HfZr₂TiO₈(100) surface [P2₁, #4] by r²SCAN+rVV10 => surface energy 1.52 J/m2
In₅O₂ [P3̄m1, #164], spin-orbit: if heavy by linear response in r²SCAN => electron-phonon coupling constant 1.05
CsZnScS₃ [R3m, #160] by HSE06 => calculated Eg 2.71 eV
Au2InGaTe4 [I222], temperature: 600, bands: hse06, carriers: electrons, doping: 19 by perturbation theory (r²SCAN) => high-frequency dielectric constant ε∞ used in the AMSET calculation 8.9
Sc₆Fe₁₆Ga₇Si [Fm3̄m, #225] by r2SCAN => bulk modulus 116 GPa
La₄Ti₂W₇O₂₇ [Cmmm, #65], wavelength: 633, thickness: 10 by r²SCAN, from the optical spectrum => Drude plasma energy ħω_p 3.39 eV
AgAl₂SbTe₂ [I4̄m2, #119] by r²SCAN+rVV10 => D_calc 4.98 g/cm3, formation energy with respect to competing phases 22 meV atom⁻¹, E_coh 3.40 eV/atom
Ag₃SnGe₃SiP₆(100) surface [Cm, #8] by r²SCAN+rVV10 (remark: may be polar) => surface energy 1.09 J/m2
LiCo₄AlO₈ [F4̄3m, #216], temperature: 300, grain: 20 by Boltzmann equation in r²SCAN+U => directionally averaged κL at 300 K (BTE, r2SCAN+U) 77.52 W/(m K), κ_lat along the lowest-conductivity axis (T = 300 K, BTE, r²SCAN+U) 77.52 W/(m K), κ_lat anisotropy ratio (max/min) at 300 K from BTE calculations using r2SCAN with a Hubbard U correction 1.00, average phonon linewidth-to-frequency ratio at 300 K from the Boltzmann transport equation with r2SCAN+U 0.20 %, wave-like tunneling fraction of the lattice thermal conductivity at 300 K from the Boltzmann transport equation with r2SCAN+U 1.00 %, r2SCAN+U direction-averaged lattice thermal conductivity κL for 20 nm grains at 300 K 10.2 W/(m K)
Ag2In2Mo9S11 [C2/c] by HSE06 => calculated Eg^dir 1.28 eV, D_calc 5.82 g/cm3, formation energy with respect to competing phases 15 meV atom⁻¹
Cs₈O(231) surface [I4/m, #87] by r2SCAN => WF 1.76 eV
BeGeP2 [I-42d] by HSE06 => minimum vertical separation between the two lowest conduction bands near the CBM (HSE06, up to 5 eV) 0.00 eV
Co₃GeSi₅ [P3m1, #156], start: r²SCAN by G0W0 from r²SCAN => G0W0 quasiparticle weight at the Fermi level (r2SCAN starting point) 0.70, G0W0 band narrowing at the Fermi level (r2SCAN starting point) 15 %, G0W0 occupied bandwidth (r2SCAN starting point) 14.02 eV
monoclinic Bi₂O₃ by r²SCAN+rVV10 => formation energy from the elements -1.35 eV/atom; vs measured: formation enthalpy -573.9 kJ/mol
In₄Sn₃ [R3̄m, #166], start: r²SCAN by G0W0 from r²SCAN => hot-electron lifetime at 2 eV (G0W0) 12.2 fs, G0W0 electron inelastic scattering length at 2 eV 16.5 nm, G0W0 quasiparticle lifetime of holes 2 eV below the Fermi level 9.3 fs, G0W0 hole inelastic mean free path at 2 eV 10.8 nm, G0W0 electron inelastic scattering length at 5 eV 2.9 nm
CaCu₂Si(101̄3) surface [P6₃/mmc, #194] by r2SCAN => WF 3.67 eV